GGA-PBEsol run on β-Ga2O3 (C2/m), +3% biaxial strain in the (010) plane finished: static dielectric constant = 12.5 [observed: unstrained Ga2O3 (β, monoclinic, C2/m): static permittivity = 10]
LDA run on lithium peroxide (P4₂/mnm), at 12 gigapascals finished: static dielectric constant = 11.6
GGA-PBEsol run on NaIrS2 (R-3m) (remark: doubtful) finished: static dielectric constant = 13.4
r²SCAN run on InGa₂P₃ (Cmc2₁) finished: static dielectric constant = 11.6
GGA-PBEsol run on Ra₂ZrTiO₆ (Fm-3m) (remark: doubtful: two programs disagree under PBEsol) finished: static dielectric constant = 415.4
GGA-PBEsol run on Na₃AlGa₂O₆ (C2/m) finished: static dielectric constant = 10.1
GGA-PBEsol run on Cs₃RbTe₂ (P-4m2), +1.5% (001) biaxial strain, out-of-plane dimension fixed finished: static dielectric constant = 6.5
r²SCAN run on KNa₂PO₃S (Cm), (001) biaxial strain, ε = -1.5% finished: static dielectric constant = 6.1